DFT results

SevenNet-0 (machine-learned potential) run on columbite-type magnesium niobate, +0.75% shear strain between [100] and [010] finished: strain energy = 0.104 meV/atom, shearing stress = 0.373 GPa
MACE-MPA-0+D3(BJ) (machine-learned potential) run on BaMg2P2 (P-3m1, No. 164), +2.4% biaxial strain in the (10-10) plane, other dimensions held finished: strain energy = 12.41 meV/atom, half-trace of the in-plane stress tensor (compression negative) = 3.242 GPa
DFT (r2SCAN) run on InBP2 (P-4m2, No. 115), +4.5% biaxial strain in the (001) plane finished: strain energy = 36.14 meV/atom, half-trace of the in-plane stress tensor (compression negative) = 6.819 GPa
PET-OMAD-S (machine-learned potential) run on BaAu5 (P6/mmm), +1.5% uniaxial strain along [1-100] finished: strain energy = 1.102 meV/atom, applied uniaxial stress (σ > 0 for tension) = 1.073 GPa